DFT results

Nb2Pd4InGa [Pmmm, No. 47], [001], [100] shear strain component = +6.75% | r2SCAN | density of states within about 0.2 eV of the Fermi level 0.615 states/eV per atom | energy relative to the unstrained cell 20.76 meV/atom | shear stress 6.087 GPa
W2ReSSe5 [Cm, No. 8], -3% isotropic strain within the (001) plane | r²SCAN+D3(BJ) | density of states within about 0.2 eV of the Fermi level 0.331 states/eV per atom | energy relative to the unstrained cell 20.94 meV/atom | mean in-plane stress, positive in tension -6.144 GPa
TaNiGa [P-62m, No. 189], +2% isotropic strain within the (0001) plane | TM | density of states within about 0.2 eV of the Fermi level 0.521 states/eV per atom
ZrTi3Si3Ge [Pm, No. 6] | HSE06 | density of states within about 0.2 eV of the Fermi level 0.244 states/eV per atom
CrCo2B4 [Immm, No. 71] | PBEsol | density of states within about 0.2 eV of the Fermi level 0.393 states/eV per atom | shear modulus (Hill average) 186.8 GPa | Young's modulus (Hill average) 469.4 GPa | Poisson's ratio (Hill average) 0.256 | longitudinal speed of sound in a polycrystal 9.174 km/s | transverse speed of sound in a polycrystal 5.251 km/s
Ti4CrMoFe2 [P4/mmm, No. 123] | LAK (remark: doubtful: the cells may be in different spin or electronic states, so their differences needn't come from the stated change) | density of states within about 0.2 eV of the Fermi level 1.000 states/eV per atom
ScRh2CoB [P4/mmm, No. 123] | r2SCAN | density of states within about 0.2 eV of the Fermi level 0.275 states/eV per atom | spin polarisation near the Fermi level -83.37 % | largest spin moment on one atom 1.206 μB
Ti2Mo2CN [Imm2, No. 44], -4.5% isotropic strain within the (100) plane | SCAN | density of states within about 0.2 eV of the Fermi level 0.672 states/eV per atom
HfFeIr2Co2Ga2 [P-4m2, No. 115] | PBEsol | density of states within about 0.2 eV of the Fermi level 0.406 states/eV per atom | spin polarisation near the Fermi level -49.14 % | largest spin moment on one atom 2.677 μB | magnetocrystalline anisotropy (positive for an easy axis) -0.066 meV/atom | magnetocrystalline anisotropy per volume (positive for an easy axis) -0.787 MJ/m³ | orbital moment of the most magnetic element 0.096 μB
Sr2IrInO6 [C2/m] | r²SCAN-L | density of states within about 0.2 eV of the Fermi level 0.454 states/eV per atom | spin polarisation near the Fermi level -97.31 % | largest spin moment on one atom 1.051 μB
TiTaNb [P3m1, No. 156] | MS1 | density of states within about 0.2 eV of the Fermi level 1.375 states/eV per atom | mean Fermi velocity 2.979 10⁵ m/s
Nb6AlIn [Pm-3] | LDA (VWN) | density of states within about 0.2 eV of the Fermi level 1.426 states/eV per atom